Simulation summary

NaIn4Se5 (No. 87) was studied in r2SCAN, where its Allen-Dynes logarithmic average frequency ω_ln calculated with the r2SCAN functional equals 9.4 meV, its intrinsic London penetration depth calculated with r²SCAN equals 69 nm, its ξ_0 (clean limit, r2SCAN) equals 68 nm, its superconducting gap variation over the Fermi surface (r2SCAN) equals 23 % and its electron–phonon coupling constant times mean square phonon energy in r2SCAN equals 113 meV².
Within r2SCAN, Nb6SnAs (No. 210) is found to have an Allen-Dynes logarithmic average frequency ω_ln calculated with the r2SCAN functional of 17.6 meV, an intrinsic London penetration depth calculated with r²SCAN of 107 nm, a ξ_0 (clean limit, r2SCAN) of 13 nm, a superconducting gap variation over the Fermi surface (r2SCAN) of 26 %, an electron–phonon coupling constant times mean square phonon energy in r2SCAN of 356 meV² and a thermodynamic critical field μ₀H_c(T = 0 K) of 174 mT.
A15 Nb3Os (No. 223) was studied in r2SCAN, where its Allen-Dynes logarithmic average frequency ω_ln calculated with the r2SCAN functional equals 20.2 meV, its intrinsic London penetration depth calculated with r²SCAN equals 50 nm, its ξ_0 (clean limit, r2SCAN) equals 241 nm, its superconducting gap variation over the Fermi surface (r2SCAN) equals 31 % and its λ⟨ω²⟩ equals 249 meV².
Within r2SCAN, Sc6O5N (No. 164) is found to have an Allen-Dynes logarithmic average frequency ω_ln calculated with the r2SCAN functional of 18.5 meV, an intrinsic London penetration depth calculated with r²SCAN of 52 nm, a ξ_0 (clean limit, r2SCAN) of 27 nm, a superconducting gap variation over the Fermi surface (r2SCAN) of 57 %, an electron–phonon coupling constant times mean square phonon energy in r2SCAN of 819 meV² and a depairing current density J_d of the defect-free crystal of 142 MA/cm².